Computed values

We ran DFT (r2SCAN) on the Na<sub>Lu</sub><sup>0</sup> defect in NaCaLuH<sub>6</sub> in #174 (54-atom cell) and found that its average outward breathing displacement of the defect's nearest neighbours is 0.255 angstrom and its largest host-atom relaxation distance is 0.429 angstrom.

When a neutral Al-on-B antisite in AlB4N5 in I-4 (30-atom cell) is calculated with hybrid DFT (HSE06), the average outward breathing displacement of the defect's nearest neighbours is 0.190 angstrom and the largest host-atom relaxation distance is 0.206 angstrom.

When a neutral Pt-on-Co antisite (site 2 of 2) in Co2PtNi2Al5 in P4mm (40-atom cell) is calculated with DFT (r2SCAN), the average outward breathing displacement of the defect's nearest neighbours is 0.085 angstrom and the largest host-atom relaxation distance is 0.231 angstrom.

We ran DFT (r2SCAN) on the V<sub>Hf</sub><sup>0</sup> defect in L21 HfCo<sub>2</sub>Al (32-atom cell) and found that its average outward breathing displacement of the defect's nearest neighbours is -0.091 angstrom and its largest host-atom relaxation distance is 0.091 angstrom.

When the V<sub>O</sub><sup>0</sup> defect in LaFe<sub>4</sub>Cu<sub>3</sub>O<sub>12</sub> in #204 (40-atom cell) is calculated with DFT (r2SCAN) (remark: doubtful), the average outward breathing displacement of the defect's nearest neighbours is 0.106 angstrom and the largest host-atom relaxation distance is 0.174 angstrom.

When the V<sub>In</sub><sup>0</sup> defect (site 2 of 2) in ordered In<sub>0.75</sub>Al<sub>0.25</sub>As<sub>0.5</sub>Sb<sub>0.5</sub> in #42 (32-atom cell) is calculated with DFT (r2SCAN), the average outward breathing displacement of the defect's nearest neighbours is -0.312 angstrom and the largest host-atom relaxation distance is 0.536 angstrom.

When the V<sub>N</sub><sup>0</sup> defect (next to 1 In and 5 Sc) in YSc<sub>4</sub>InN<sub>6</sub> in #6 (24-atom cell) is calculated with DFT (r2SCAN), the average outward breathing displacement of the defect's nearest neighbours is 0.051 angstrom and the largest host-atom relaxation distance is 0.250 angstrom.

We ran DFT (r2SCAN) on the V<sub>Ga</sub><sup>0</sup> defect (site 2 of 3) in Ga<sub>3</sub>AlNAs<sub>3</sub> in #6 (32-atom cell) and found that its average outward breathing displacement of the defect's nearest neighbours is -0.313 angstrom and its largest host-atom relaxation distance is 0.416 angstrom.

When the V<sub>Pt</sub><sup>0</sup> defect (10-fold site) in Pt<sub>5</sub>InBi in #123 (28-atom cell) is calculated with DFT (r2SCAN), the average outward breathing displacement of the defect's nearest neighbours is -0.034 angstrom and the largest host-atom relaxation distance is 0.124 angstrom.

We ran DFT (r2SCAN) on the V<sub>Sc</sub><sup>0</sup> defect (14-fold site) in Sc<sub>4</sub>PdGa<sub>3</sub> in #123 (32-atom cell) and found that its average outward breathing displacement of the defect's nearest neighbours is -0.065 angstrom and its largest host-atom relaxation distance is 0.623 angstrom.

We ran DFT (r2SCAN) on the V<sub>C</sub><sup>0</sup> defect (site 3 of 4) in ordered Ge<sub>3.5</sub>Si<sub>1.5</sub>C<sub>2</sub> in #8 (42-atom cell) and found that its average outward breathing displacement of the defect's nearest neighbours is -0.238 angstrom and its largest host-atom relaxation distance is 1.185 angstrom.

We ran DFT (r2SCAN) on the V<sub>Ba</sub><sup>0</sup> defect (10-fold site) in Ba<sub>3</sub>InS<sub>4</sub>Cl in #140 (36-atom cell) and found that its average outward breathing displacement of the defect's nearest neighbours is 0.183 angstrom and its largest host-atom relaxation distance is 0.260 angstrom.

When a neutral Pt vacancy (site 2 of 5) in MnPt14Pd in P4/mmm (32-atom cell) is calculated with DFT (PBEsol), the average outward breathing displacement of the defect's nearest neighbours is -0.054 angstrom and the largest host-atom relaxation distance is 0.063 angstrom.

We ran DFT (r2SCAN) on a neutral Cd-on-Sr antisite in Rb2SrCdAs2 in P-4m2 (24-atom cell) and found that its average outward breathing displacement of the defect's nearest neighbours is -0.186 angstrom and its largest host-atom relaxation distance is 0.188 angstrom.

We ran DFT (r2SCAN) on a neutral Zn vacancy (site 1 of 2) in CuZn2GaSe4 in R3m (32-atom cell) and found that its average outward breathing displacement of the defect's nearest neighbours is -0.078 angstrom and its largest host-atom relaxation distance is 0.247 angstrom.

We ran DFT (r2SCAN) on a neutral Ti vacancy in TiIr2In in P4/mmm (32-atom cell) and found that its average outward breathing displacement of the defect's nearest neighbours is -0.047 angstrom and its largest host-atom relaxation distance is 0.159 angstrom.

We ran r²SCAN+D3(BJ) on the V<sub>Hf</sub><sup>0</sup> defect (site 3 of 4) in ordered HfSe<sub>1.5</sub>Te<sub>0.5</sub> in #156 (36-atom cell) and found that its average outward breathing displacement of the defect's nearest neighbours is 0.385 angstrom and its largest host-atom relaxation distance is 0.902 angstrom.

When the V<sub>Si</sub><sup>0</sup> defect (site 8 of 15) in ordered Sn<sub>0.0625</sub>Si<sub>0.9375</sub> in #156 (64-atom cell) is calculated with DFT (r2SCAN) (remark: doubtful: the cells may differ in a second way, such as a distortion that only some of them made, so their differences needn't come from the stated change), the average outward breathing displacement of the defect's nearest neighbours is 0.061 angstrom and the largest host-atom relaxation distance is 0.285 angstrom.

When a neutral Ga-on-Y antisite (14-fold site) in Y4Ag2InGa in R-3m (32-atom cell) is calculated with DFT (r2SCAN), the average outward breathing displacement of the defect's nearest neighbours is -0.054 angstrom and the largest host-atom relaxation distance is 0.390 angstrom.

We ran DFT (r2SCAN) on a neutral B monovacancy (VB) in ZnB2CrO6 in R-3 (supercell of 40 atoms) and found that its average outward breathing displacement of the defect's nearest neighbours is 0.223 angstrom and its largest host-atom relaxation distance is 0.237 angstrom.

When a neutral Ga-on-Al antisite (site 1 of 4) in InGa3Al4P8 in R3m (48-atom cell) is calculated with DFT (r2SCAN), the average outward breathing displacement of the defect's nearest neighbours is -0.001 angstrom and the largest host-atom relaxation distance is 0.003 angstrom.

When a neutral As-on-In antisite (site 1 of 4) in In8As7Sb in R3 (32-atom cell) is calculated with DFT (r2SCAN), the average outward breathing displacement of the defect's nearest neighbours is -0.088 angstrom and the largest host-atom relaxation distance is 0.355 angstrom.

We ran hybrid DFT (HSE06) on a neutral Ge vacancy in Sr3GeO5 in P-43m (36-atom cell) and found that its average outward breathing displacement of the defect's nearest neighbours is 0.357 angstrom and its largest host-atom relaxation distance is 0.357 angstrom.

When the Zn<sub>Co</sub><sup>0</sup> defect in CoZnO<sub>2</sub> in #7 (32-atom cell) is calculated with DFT (PBEsol), the average outward breathing displacement of the defect's nearest neighbours is 0.025 angstrom and the largest host-atom relaxation distance is 0.057 angstrom.